Computed values

ordered ScSe0.75S0.25(10-10) slab (P-3m1) by r2SCAN meta-GGA → specific surface energy 0.8 J m-2
HfNiSi (hafnium nickel silicide) (Pnma) by r2SCAN meta-GGA (remark: without scattering by electrons; metallic, and in good metals electrons carry most of the heat; the lattice part leaves out scattering by electrons, so may be too high) → κ_L along a at 300 K (BTE, r2SCAN) 18.01 W/m·K, b-axis lattice thermal conductivity at 300 K from the Boltzmann transport equation with r2SCAN 16.69 W/m·K, c-axis κ_lat at 300 K from first-principles Boltzmann transport (r²SCAN) 13.21 W/m·K, isotope-pure κ_ph at T = 300 K, averaged over directions (BTE, r2SCAN) 16.62 W/m·K, r2SCAN Boltzmann-transport lattice thermal conductivity κ_l along the best-conducting direction at 300 K 18.01 W/m·K